First-principles data

a CaTiO3-based perovskite alloy with 3 La on the Ca sublattice and 3 Al on the Ti sublattice per 8 formula units (one quasi-random cell, stress-free) was studied in HSE06 on r2SCAN+rVV10 geometries (remark: not checked against measurements; the perovskite cell's tilts and polarity may come from its cation order), where its ΔEf w.r.t. 0.625 CaTiO3 + 0.375 LaAlO3 (both perovskite) equals 51.4 meV per formula unit.